According to r2SCAN+rVV10, wurtzite BeO, 180° domain wall, (112̄0) wall plane (inversion domain boundary of armchair type, +4% equibiaxial strain ⊥ c) (remark: not checked against measurements; small changes of the gap are unreliable) has a computed band gap (of a single domain, on the supercell's k-mesh) of 7.67 eV, a computed band gap (with the walls, on the supercell's k-mesh) of 7.57 eV, a valence band edge relative to a single domain's of 0.06 eV and a conduction band edge relative to a single domain's of -0.04 eV.
According to HSE06 hybrid DFT, (Ca, Ge)-codoped w-AlN with Ca on 4.17% and Ge on 4.17% of cation sites (σ = 0, single SQS configuration, Al₄₄Ca₂Ge₂N₄₈) (remark: this method missed its lab check) has a computed band gap (counting any defect levels) of 4.76 eV.
According to GGA-PBEsol, Ce-doped antipolar orthorhombic Pbca HfO₂ with 6.25% of the cation sites occupied by Ce (epitaxial constraint: polar phase (111), biaxial strain +1%, orientation of lowest energy for this phase, 1 SQS, Hf₃₀Ce₂O₆₄) (remark: not checked against measurements) has a computed band gap (counting any defect levels) of 2.15 eV.
At the HSE06 on r2SCAN+rVV10 geometries level, layered hexagonal phase of AlN containing zinc at 33.3% and vanadium at 16.7% of the cation sites, constrained to stay flat (σ = 0, single SQS configuration, Al₂₄Zn₁₆V₈N₄₈) (remark: this method missed its lab check) shows a computed band gap (counting any defect levels) of 1.21 eV.
According to HSE06 hybrid DFT, charge-compensated Y/Ga co-doped polar orthorhombic Hf₀.₅Zr₀.₅O₂ (Pca2_1) with Y on 3.12% and Ga on 3.12% of cation sites and vacancies on 1.56% of O sites (σ = 0, single SQS configuration, Hf₁₅Zr₁₅YGaO₆₃) (remark: not checked against measurements) has a computed band gap (counting any defect levels) of 5.14 eV.
According to HSE06 on r2SCAN+rVV10 geometries, monoclinic ZrO₂ (P21/c) (pinned to the (101) surface mesh of the polar phase at -1% biaxial strain, own lowest-energy film orientation) (remark: not checked against measurements; the monoclinic phase is strongly distorted) has a computed band gap of 5.99 eV.
According to HSE06 on r2SCAN+rVV10 geometries, Hf₀.₅Zr₀.₅O₂:Ce (Pca2₁, Ce on 6.25% of cation sites) (epitaxial constraint: polar phase (001), biaxial strain -2%, orientation of lowest energy for this phase, 1 SQS, Hf₁₅Zr₁₅Ce₂O₆₄) (remark: not checked against measurements) has a computed band gap (counting any defect levels) of 4.04 eV.
According to DFT-LDA, Sc-doped wurtzite AlN with Sc on 50% of cation sites, filling adjacent (0001) planes one after another (Al₂₄Sc₂₄N₄₈ supercell, cell shape and volume relaxed to zero stress) (remark: the same calculation in HSE06 missed its lab check) has a computed band gap (counting any defect levels) of 3.03 eV.
At the HSE06 on r2SCAN+rVV10 geometries level, α-PbO₂-like TiO₂ with 1 Ti → Sr and 1 O vacancy per 16-formula-unit cell (most favorable arrangement found, P1 symmetry, no external stress) (remark: not checked against measurements; the α-PbO2-type cell is partly reconstructed; the α-PbO2-type cell's phonons weren't tested) shows a computed band gap of 4.31 eV.
At the HSE06 on r2SCAN+rVV10 geometries level, t-phase ZrO₂ (space group P42/nmc) with 12.5 cation% Al and 12.5 cation% Ta (σ = 0, single SQS configuration, Zr₂₄Al₄Ta₄O₆₄) (remark: not checked against measurements; the tetragonal cell is distorted, and is tetragonal only on average) shows a computed band gap (counting any defect levels) of 5.35 eV.
At the r2SCAN+rVV10 level, Gd-substituted Pbca ZrO₂ (antipolar orthorhombic), Gd/(all cations) = 6.25%, compensating O vacancy site fraction = 1.56% (epitaxial constraint: polar phase (111), biaxial strain +2%, orientation of lowest energy for this phase, 1 SQS, Zr₃₀Gd₂O₆₃) (remark: not checked against measurements; 4f levels left out) shows a computed band gap (counting any defect levels) of 4.01 eV.
According to DFT-LDA, tetragonal (P42/nmc) Hf₀.₅Zr₀.₅O₂ co-doped with Y on 12.5% and Ti on 6.25% of the cation sites, with compensating vacancies on 3.12% of the O sites (σ = 0, single SQS configuration, Hf₁₃Zr₁₃Y₄Ti₂O₆₂) (remark: not checked against measurements) has a computed band gap (counting any defect levels) of 3.39 eV.
According to HSE06 on r2SCAN+rVV10 geometries, monolayer NbOBr₂ (NbOI₂ type) (ε_xx = ε_yy = +1%, geometry optimized from a polar structure) (remark: not checked against measurements) has a computed band gap of 1.87 eV.
According to r2SCAN+rVV10, a bilayer of MoSSe (S-Mo-Se from the bottom) in AbA CbC stacking (anion positions in capital letters, lowest atomic plane first) (remark: not checked against measurements) has a computed band gap of 0.90 eV.
At the r2SCAN+rVV10 level, nonpolar layered hexagonal GaN with its layers held flat and zinc substituting for 8.33% of the cations and oxygen for 8.33% of the anions (σ = 0, single SQS configuration, Ga₄₄Zn₄N₄₄O₄) (remark: the same calculation in HSE06 missed its lab check) shows a computed band gap (counting any defect levels) of 1.80 eV.
At the HSE06 on r2SCAN+rVV10 geometries level, the perovskite modification of SrZrO₃ (film orientation: (111), biaxial strain: -2%, SG: P21/c) (remark: not checked against measurements) shows a computed band gap of 5.41 eV.